Computed values

At the r2SCAN meta-GGA level, Nd2Ni2In [P4/mbm] shows a resistivity times mean free path along worst axis of 18.6 ×10⁻¹⁶ Ω m².

At the r2SCAN meta-GGA level, La₂Pt₃As [Fmmm] shows a resistivity times mean free path along worst axis of 62.0 ×10⁻¹⁶ Ω m².

According to r2SCAN meta-GGA, Zr₂Rh₂Ga₃ [C2/m] has a resistivity times mean free path along worst axis of 31.1 ×10⁻¹⁶ Ω m².

At the r2SCAN meta-GGA level, MnCu6Zn5 [Immm] shows a resistivity times mean free path along worst axis of 11.6 ×10⁻¹⁶ Ω m² and a spin polarisation of current of 39 %.

At the r2SCAN meta-GGA level, ScNb₂Ga₂ [P4/mbm] shows a resistivity times mean free path along worst axis of 25.2 ×10⁻¹⁶ Ω m² and a spin polarisation of current of 11 %.

At the r2SCAN meta-GGA level, GdFe₂B₂ [I4/mmm] shows a resistivity times mean free path along worst axis of 22.3 ×10⁻¹⁶ Ω m² and a spin polarisation of current of -48 %.

According to r2SCAN meta-GGA, Mg₂Pd₃In [P-3m1] has a resistivity times mean free path along worst axis of 9.55 ×10⁻¹⁶ Ω m².

At the r2SCAN meta-GGA level, BaIrZn₂Ge [P4/mmm] shows a resistivity times mean free path along worst axis of 23.0 ×10⁻¹⁶ Ω m².

According to r2SCAN meta-GGA, Au₆ZnGe₂ [C2/m] has a resistivity times mean free path along worst axis of 13.6 ×10⁻¹⁶ Ω m².

According to r2SCAN meta-GGA, Fe₂Ni₃Pd₄ [C2/m] has a resistivity times mean free path along worst axis of 16.2 ×10⁻¹⁶ Ω m² and a spin polarisation of current of 67 %.

According to r2SCAN meta-GGA, Sr₂Rh₃Ir₂B₄ [Fmmm] has a resistivity times mean free path along worst axis of 23.5 ×10⁻¹⁶ Ω m².

At the r2SCAN meta-GGA level, TiTa₂Si [Cmcm] shows a resistivity times mean free path along worst axis of 25.0 ×10⁻¹⁶ Ω m².

According to r2SCAN meta-GGA, ordered BaMg₂Ga₁.₅Al₀.₅ [P-4m2] has a resistivity times mean free path along worst axis of 21.3 ×10⁻¹⁶ Ω m².

According to r²SCAN+rVV10, ordered Y₃SbTe₁.₅S₀.₅ [C2/m] has a resistivity times mean free path along worst axis of 65.6 ×10⁻¹⁶ Ω m².

At the r2SCAN meta-GGA level, YNiP₂ [I-4m2] shows a resistivity times mean free path along worst axis of 17.3 ×10⁻¹⁶ Ω m².

At the r2SCAN meta-GGA level, Ca₂La₂Pd₃ [R-3m] shows a resistivity times mean free path along worst axis of 20.3 ×10⁻¹⁶ Ω m².

According to r2SCAN meta-GGA, Ni2IrSb [P4/mmm] has a resistivity times mean free path along worst axis of 22.9 ×10⁻¹⁶ Ω m².

At the r2SCAN meta-GGA level, Ru₅PtGa₆ [Immm] shows a resistivity times mean free path along worst axis of 12.2 ×10⁻¹⁶ Ω m².

At the r2SCAN meta-GGA level, SrPdPtIn2 [P4/nmm] shows a resistivity times mean free path along worst axis of 30.0 ×10⁻¹⁶ Ω m².

At the r2SCAN meta-GGA level, ScHf₃Cu₂ [P4mm] shows a resistivity times mean free path along worst axis of 26.8 ×10⁻¹⁶ Ω m² and a spin polarisation of current of -4 %.

According to r2SCAN meta-GGA, Sc4HfN4 [R-3m] has a resistivity times mean free path along worst axis of 55.7 ×10⁻¹⁶ Ω m².

According to r2SCAN meta-GGA, Sr₁₂Au₆N [R-3] has a resistivity times mean free path along worst axis of 53.0 ×10⁻¹⁶ Ω m².

According to r2SCAN meta-GGA, TiV₃B₄ [Pmm2] has a resistivity times mean free path along worst axis of 22.3 ×10⁻¹⁶ Ω m².

According to r2SCAN meta-GGA, MgIrIn [P4₂/mmc] has a resistivity times mean free path along worst axis of 22.6 ×10⁻¹⁶ Ω m².